formula; case; theory; isotropic HFCC for ¹³C [MHz]; ¹³C anisotropic hyperfine parameter b (A∥ = a + 2b) [MHz]; net unpaired spin inside the atomic Voronoi polyhedron [electrons]
cubic diamond (C); C self-interstitial neighboring Si at a substitutional site, charge +1, spin 1/2, about Cs symmetry, nucleus: C with 3 C at 1.52 to 1.53 Å and 1 Si at 1.76 Å, 4.04 Å from the atom with the most spin; PBEsol on HSE06 geometries; 20.9; 3.41; 0.026